Simulation summary

[harmonic transition-state theory on RPBE//rev-vdW-DF2] surface reaction N2H4(ads) → NH2NH(ads) + H(ads) on Ir(111) precovered with 1.9 ethylcyclopentadienyl groups per nm², in-plane cell area 1.61 nm²: log10 of the forward rate constant in s⁻¹ (200 °C) = 2.8, log10 of the forward rate constant in s⁻¹ (300 °C) = 4.4, log10 of the forward rate constant in s⁻¹ (400 °C) = 5.5, log10 of the backward rate constant in s⁻¹ (300 °C, per site at unit coverages) = 2.4
[finite-field PBEsol] amorphous InGaZnO4 surface with 6.9 OH groups per nm², those unreacted O-H bonds that were held in place (5 per cell) around the step O-H* + O-SiMe2(NMe2)* → (O)2SiMe2* + HNMe2 (earlier: SiMe2(NMe2)2 binds at O-H and loses NMe2 as HNMe2), in-plane cell area of 1.2 nm² (remark: not checked against measurements; one small patch, and a learned potential made the glass; the product may have lower forms; each bond is taken as a local mode): summed infrared intensity of their stretches (after the step, field normal to the surface) = 66 km/mol